| formula | space group | system | method | remark | result |
|---|---|---|---|---|---|
| ionization of [Pt(OH)2(H2O)2] in water to its conjugate base [Pt(OH)3(H2O)]⁻ and H⁺ | - | - | ωB97M-V/SMD//B3LYP-D4 with 12 explicit outer waters plus a DLPNO-CCSD(T) correction found without them | the same calculation in ωB97M-V/SMD missed its lab check; the method's mean absolute error on like measurements is 1.9 log units | acid ionization constant (pK_a) at 25 °C 8.5 |
| gaseous BHCl⁻ | - | singlet, anion of: chlorohydridoboron | ωB97X-D3(BJ) | - | E_ZPE 0.233 eV |
| silicon (Si) | Fd-3m | periodically ordered alloy containing 1 Sn_Si per 16 Si lattice sites, neutral Si15Sn cell of symmetry F-43m, in shear on (111) along [11-2], other stresses relaxed | HSE06 on r2SCAN geometries | not checked against measurements; earlier instabilities weren't tested | τ_ideal (est. at r2SCAN γ_peak) 8.45 GPa |
| amorphous In-Ga-Zn oxide (In:Ga:Zn = 2:1:1) | - | Ga atom (bonded to 4 O; 2.62 Å from the defect) at interstitial H (charge -1; as a hydroxyl; nearest metals Ga at 2.5 Å, Ga at 2.6 Å, In at 2.7 Å, In at 2.7 Å and In at 2.8 Å) | HSE06 on r2SCAN geometries | such values missed their lab check; a learned potential made the glass; metals trap two of the electrons, and in HSE06 such forms are almost never as stable as charge +1; includes a lasting rearrangement of the glass | ⁷¹Ga quadrupolar coupling constant C_Q 12.0 MHz |
| a-Si2N2O | - | reaction Si-N + NH3 → Si-NH2 + H-N of one molecule with one Si-N bond, at one 1.72 Å bond picked as typical, with the attacked Si bonded to 4 N, and the leaving N to 3 Si at angles of 118° and 128° to the bond | rev-vdW-DF2 on r2SCAN+rVV10 geometries | the same calculation in r2SCAN+rVV10 missed its lab check on reaction energies; a learned potential made the glass; other bonds change too; the attacked bond doesn't fully break | ΔE_r with respect to the isolated gas molecule and the empty glass host (exothermic if < 0) 1.30 eV |
| F on O's site in amorphous In-Ga-Zn oxide (In:Ga:Zn = 1:3:2) | - | mean over sites, Fermi level at the conduction band minimum, against ½F2 and ½O2 | HSE06 (relaxed in HSE06) | a learned potential made the glass; not checked against measurements | formation energy at charge +1 -0.15 eV |
| amorphous InGaZnO4 generated with a cooling rate of 270 K/ps | - | O atom (bonded to 1 In and 2 Ga; 3.59 Å from the defect) at interstitial H (charge -1; as a hydroxyl; nearest metals Ga at 2.3 Å, Ga at 2.8 Å, In at 3.3 Å, In at 3.3 Å and In at 3.6 Å) | DFT-r2SCAN | such values missed their lab check; a learned potential made the glass; metals trap two of the electrons, and in HSE06 such forms are almost never as stable as charge +1 | ¹⁷O quadrupole coupling C_Q (eQV_zz/h) 4.65 MHz; asymmetry parameter of the nuclear quadrupole interaction 0.23 |
| aqueous cleavage of the Si-P bond of SiH2(OH)-PH2 (a cluster model of phosphorus-doped silicon) by HF | - | 3 further explicit waters, etchant at 1 mol/L, associative path | ωB97M-V/C-PCM//B3LYP-D4 | this method missed its lab check | ΔG(separated reactants → reactant complex) at 25 °C 24.8 kJ/mol; ΔG_TS1 vs. isolated reactants (Si–F bond making plus 2 H transfers, T = 25 °C) 62.2 kJ/mol; Gibbs energy of the addition intermediate at 25 °C measured from the isolated reactants 59.8 kJ/mol; ΔG of the product complex vs. separated reactants (25 °C) -74.3 kJ/mol |
| cubic yttrium oxide | Ia-3 | O_i-O_i, in its lowest form at each charge | DFT-HSE06 | the pair may not be bound; not checked against measurements | V_rel (q = +2, E_F = VBM) 19.7 Å³; relaxation volume of the defect with charge +2, electron chemical potential at the CBM 29.0 Å³ |
| polar orthorhombic zirconia | - | Pd_i center | DD-RSH-CAM | a lower state may be missing; less sure for a partly filled d or f shell; a charge may not be stable; this method missed its lab check | (+4/+3) transition level above the valence band 1.89 eV; (+4/+3) transition level below the conduction band 4.58 eV; (+3/+2) triple donor level above the valence band 1.94 eV; (+3/+2) triple donor level below the conduction band 4.53 eV |
| p(2×2) asymmetric-dimer phase of bare Ge(100) | - | band of the Ge-Cl stretch of Cl bonded to Ge (one mode per cell) at the reacting site after the step HfCl4 → HfCl3* + Cl*, 1.3 nm² cell | rev-vdW-DF2 | not checked against measurements; the product may have lower forms | absolute IR intensity A per cell (E-field perpendicular to the surface) 4.7 km/mol |
| bare W(110) surface | - | intact adsorbed PhSH, coverage 0.88 per nm² | r2SCAN on r2SCAN+rVV10 geometries | at best metastable, as a reacted form is lower | Φ (with adsorbate) 3.97 eV |
| a-InGaO (In:Ga = 3:1) | - | O atom (bonded to 4 In; 3.85 Å from the defect) at interstitial H (charge -1; as H on metal; nearest metals In at 1.8 Å, In at 2.0 Å, Ga at 2.8 Å, In at 3.0 Å and Ga at 3.1 Å) | HSE06 on r2SCAN geometries | such values missed their lab check; a learned potential made the glass; usually not the lowest form at this charge | ¹⁷O quadrupole coupling C_Q (eQV_zz/h) 2.55 MHz |
| monoclinic hafnium oxide | - | Fe_i center, charge 0, spin 1, about C1 symmetry, nucleus: O with 1 Fe at 2.04 Å and 4 Hf at 2.16 to 2.32 Å, 2.04 Å from the atom with the most spin | DFT-HSE06 | - | p contribution to the site's PAW-sphere spin magnetisation 0.007 electrons |
| a free-standing (0001) film of 10 cation layers cut from wurtzite (P63mc) ZnO | - | bare | r2SCAN+rVV10 | not checked against measurements; the relaxation didn't fully converge | mean cation–O bond length for 4-coordinate O on the positively polarized surface 1.96 Å; mean Bader charge of 4-coordinate oxygen at the positively polarised face -1.28 e |
| TiBr3 adsorbed on an aluminum-terminated γ-TiAl(110) slab | - | - | optB88-vdW//rev-vdW-DF2 | the same calculation in rev-vdW-DF2 missed its lab check | adsorption energy (negative values indicate binding) -2.82 eV; ΔE_f (vs. Ti(s), HBr(g), H2(g)) -5.80 eV |